Computed values

When a Zn atom (bonded to 4 O; 2.51 Å from the defect) at interstitial H (charge +1; as a hydroxyl; nearest metals Zn at 2.5 Å, In at 2.6 Å, Ga at 2.6 Å, Zn at 2.6 Å and Zn at 2.8 Å) in amorphous InGaZnO4 with a low mass density of 4.75 g cm⁻³ is calculated with r2SCAN (remark: not checked against measurements; a learned potential made the glass; includes a lasting rearrangement of the glass; without the cell's charged background, about 0.2 eV higher per unit of positive charge; with the core hole its sign may differ), the initial-state Zn 1s core-level binding energy shift relative to the Zn average in the defect-free film is 0.46 eV and the initial-state Zn 1s core-level binding energy shift relative to the same atom in the defect-free structure is 0.04 eV.